Computed values

An O atom (bonded to 3 In; 2.92 Å from the defect) at an O vacancy with one H 3.8 Å away (charge -1; as H on metal; the missing O was bonded to 3 In; the metals nearest to the vacant site are In at 1.8 Å, In at 1.9 Å, In at 2.2 Å, In at 3.5 Å and In at 3.5 Å) in amorphous In2O3 (a-In2O3) was studied in r2SCAN (remark: such values missed their lab check; a learned potential made the glass; it may ionize in a larger cell; metals trap two of the electrons, and in HSE06 such forms are almost never as stable as charge +1), where its C_Q(¹⁷O) equals 5.26 MHz and its asymmetry parameter η of the electric field gradient tensor equals 0.53.
Within r2SCAN with semicore states, an O atom (bonded to 2 In and 2 Zn at 2.03 to 2.24 Å) in In-Zn-O in the amorphous phase (In:Zn at. ratio 2:1) (defect-free, melt-quenched sample 8) (remark: such values missed their lab check; a learned potential made the glass; the sign means little, as η is near 1) is found to have a C_Q(¹⁷O) of 4.20 MHz.
Within r2SCAN with semicore states, an O atom (bonded to 2 In, 1 Ga and 1 Zn at 1.87 to 2.49 Å) in a-In–Ga–Zn–O with cation ratio In:Ga:Zn = 2:1:3 (defect-free, melt-quenched sample 6) (remark: such values missed their lab check; a learned potential made the glass) is found to have a C_Q(¹⁷O) of 4.04 MHz.
Within HSE06 on r2SCAN geometries, an O atom (bonded to 1 Ga and 2 Zn; 3.14 Å from the defect) at an O vacancy with one H 4.0 Å away (charge -1; as H on metal; the missing O was bonded to 2 Ga and 2 Zn; the metals nearest to the vacant site are Ga at 1.3 Å, Zn at 1.8 Å, Zn at 2.1 Å, Zn at 3.2 Å and Zn at 3.4 Å) in Ga-Zn-O in the amorphous phase (Ga:Zn at. ratio 1:1) (remark: such values missed their lab check; a learned potential made the glass; metals trap two of the electrons) is found to have a C_Q(¹⁷O) of 5.04 MHz.
Within HSE06 on r2SCAN geometries, an O atom (bonded to 2 In and 1 Ga; 2.71 Å from the defect) at interstitial H (charge -1; as H on metal; nearest metals Ga at 1.5 Å, Ga at 2.6 Å, Ga at 2.9 Å, In at 2.9 Å and Ga at 3.0 Å) in amorphous In-Ga oxide (In:Ga = 1:1) (remark: such values missed their lab check; a learned potential made the glass; usually not the lowest form at this charge; includes a lasting rearrangement of the glass) is found to have a C_Q(¹⁷O) of 7.07 MHz.
Within r2SCAN, an O atom (bonded to 2 In and 1 Ga; 2.48 Å from the defect) at interstitial H (charge +1; as a hydroxyl; nearest metals Ga at 2.3 Å, Ga at 2.4 Å, In at 2.5 Å, Ga at 3.0 Å and In at 3.0 Å) in amorphous In-Ga oxide (In:Ga = 1:2) (remark: such values missed their lab check; a learned potential made the glass) is found to have a C_Q(¹⁷O) of -3.85 MHz and an asymmetry parameter η of the electric field gradient tensor of 0.61.
Within LAK on r2SCAN geometries, an O atom (bonded to 1 In and 2 Ga; 3.90 Å from the defect) at an O vacancy (charge 0; the missing O was bonded to 3 In; nearest metals In at 1.8 Å, In at 2.0 Å, In at 2.5 Å, Zn at 3.4 Å and Ga at 3.5 Å) in amorphous In-Ga-Zn oxide (In:Ga:Zn = 2:3:1) (remark: such values missed their lab check; a learned potential made the glass) is found to have a C_Q(¹⁷O) of 3.81 MHz.
An O atom (bonded to 3 In; 3.17 Å from the defect) at an O vacancy holding one H (charge +1; as H on metal; the missing O was bonded to 3 In and 1 Ga; nearest metals In at 2.0 Å, In at 2.1 Å, Ga at 2.1 Å, In at 2.7 Å and Ga at 3.7 Å) in In-Ga-O in the amorphous phase (In:Ga at. ratio 3:1) was studied in LAK on r2SCAN geometries (remark: such values missed their lab check; a learned potential made the glass), where its C_Q(¹⁷O) equals 3.32 MHz.
Within LAK on r2SCAN geometries, an O atom (bonded to 2 Ga and 2 Zn at 1.87 to 2.28 Å) in Ga-Zn-O in the amorphous phase (Ga:Zn at. ratio 1:2) (defect-free, melt-quenched sample 6) (remark: such values missed their lab check; a learned potential made the glass) is found to have a C_Q(¹⁷O) of -4.45 MHz.
An O atom (bonded to 2 In and 1 Ga; 3.06 Å from the defect) at an O vacancy (charge +2; the missing O was bonded to 3 Ga; nearest metals Ga at 1.9 Å, Ga at 1.9 Å, Ga at 2.0 Å, Ga at 3.5 Å and Ga at 3.6 Å) in In-Ga-O in the amorphous phase (In:Ga at. ratio 1:5) was studied in HSE06 on r2SCAN geometries (remark: such values missed their lab check; a learned potential made the glass), where its C_Q(¹⁷O) equals 5.80 MHz.
An O atom (bonded to 3 In at 2.03 to 2.09 Å) in amorphous In-Ga oxide (In:Ga = 2:1) (defect-free, quenched sample 5) was studied in r2SCAN with semicore states (remark: such values missed their lab check; a learned potential made the glass), where its C_Q(¹⁷O) equals 5.60 MHz.
Within LAK on r2SCAN geometries, an O atom (bonded to 3 In; 3.14 Å from the defect) at interstitial H (charge -1; as a hydroxyl; nearest metals Zn at 2.4 Å, In at 2.6 Å, In at 2.9 Å, In at 3.0 Å and In at 3.0 Å) in In-Zn-O in the amorphous phase (In:Zn at. ratio 5:1) (remark: such values missed their lab check; a learned potential made the glass; the structure isn't a minimum in HSE06; it may ionize in a larger cell; metals trap two of the electrons, and in HSE06 such forms are almost never as stable as charge +1; includes a lasting rearrangement of the glass) is found to have a C_Q(¹⁷O) of 4.87 MHz.